First-principles data

compound, system, theory, remark, log10 of the rate constant of the reaction from the adsorbed state in s⁻¹ (250 °C)
a-SiO2 with a surface OH coverage of 4.1 per nm², "reaction O-H* + Hf(MeCp)2Me(OMe) → O-Hf(MeCp)2(OMe)* + CH4 (Hf(MeCp)2Me(OMe) = methoxo(methyl)bis(methylcyclopentadienyl)hafnium) at a full inhibitor layer of (dimethylamino)trimethylsilane (bound by SiMe3(NMe2) + H* → SiC3H9* + C2H7N; 2.8 per nm²), less one molecule per cell,, 1.45 nm² cell, gas at 10 Pa", transition-state theory on rev-vdW-DF2//r2SCAN+rVV10, not checked against measurements; one patch of a glass that a learned potential made; the slab has a lower form; with estimated vibrations, -1.7